First-principles data

Formula & System & Theory & Remark & Result \\
\hline
atomic H adsorbed on bare InP(110) & coverage 0.68 per nm² & r2SCAN+rVV10 & this method missed its lab check & adsorption energy (negative if bound) -2.08 eV; adsorption energy (against half a free H2 molecule) 0.26 eV \\
splitting of IrH(PF3)3* into co-products IrH(PF3)2* and PF3* on the (111) face of iridium & - & harmonic transition-state theory on optB88-vdW//rev-vdW-DF2 & the same calculation in rev-vdW-DF2 missed its lab check on barriers; the saddle is mainly another motion than the bond's breaking & log10 of the forward rate constant in s⁻¹ (200 °C) 11.9; log10 of the forward rate constant in s⁻¹ (300 °C) 11.9; log10 of the forward rate constant in s⁻¹ (400 °C) 12.0; log10 of the backward rate constant in s⁻¹ (300 °C, per site at unit coverages) 6.8 \\